Computed values

Crystal, Space group, System, Method, Remark, Result, experiment
Ti3VO8, Cmmm, -1.2% biaxial strain in the (001) plane, PBEsol, -, maximum local spin moment 0.832 μ_B; E_strain 3.868 meV per atom; mean in-plane stress (negative in compression) -4.671 GPa, -
MoSSe, "Cm, #8", ε_biax = +1.5% in the (100) plane, r2SCAN, -, computed smallest direct gap 1.167 eV, -
HfZrVN3, "P-3m1, #164", "P-3m1 site ordering, fraction of unlike pairs = 33%", PBEsol, doubtful: it includes the strain energy of another functional's geometry, heat of formation -1.69 eV per atom, -
TiMoN2, "P3m1, #156", -, PW91, doubtful: it includes the strain energy of another functional's geometry, heat of formation -1.08 eV per atom, -
ordered GaP0.5Sb0.5, "P3m1, #156", -, r2SCAN, -, electronic density of states near the Fermi level (within about 0.2 eV) 0.030 states/eV per atom, -
In2NP, "P3m1, #156", -, PET-OMAD-S (machine-learned potential), -, heat of formation 0.06 eV per atom, -
ordered W0.75Mo0.25O3, "Pmm2, #25", uniaxial [010] strain of -2.4%, PBE, -, E_strain 5.641 meV per atom; applied uniaxial stress (σ > 0 for tension) -5.087 GPa, -
cubic perovskite barium zirconate, -, Pm-3m starting model, PBEsol, -, bulk elastic modulus 163 GPa, -
Ge2SSe, -, "sheet, +4% uniaxial strain along a shortest lattice vector", LAK, -, computed bandgap 1.20 eV, -
PbZnSeTe, P3m1, -, PBEsol, -, hole effective mass mh* harmonically averaged over directions 0.342 mₑ, -
15R-zinc sulfide, -, P = 3 GPa, mBJ, -, computed bandgap 3.97 eV, ZnS (β (cubic)) at ambient pressure: band gap = 3.6 eV (direct)
ordered Si0.5Ge0.5, "R3m, #160", -, PBEsol, -, V/N 21.3 Å³ per atom, -
ordered Sn0.5Si0.5SSe, -, "2D form, ε_biax = -1.2% in plane", HSE06@PBE, -, computed smallest direct gap 1.429 eV, -
CdPbSe2, P-4m2, -, PBEsol, without LO-TO splitting, highest-frequency Γ mode without LO–TO splitting 161 cm⁻¹, -
VZr2CN2, "I4mm, #107", -, MACE-MPA-0 (machine-learned potential), without LO-TO splitting, highest-frequency Γ mode without LO–TO splitting 616 cm⁻¹, -
ordered GaTe0.25Se0.25S0.5, "P3m1, #156", ε_biax = -0.8% in the (0001) plane, HSE06@PBE, -, computed bandgap 0.86 eV, -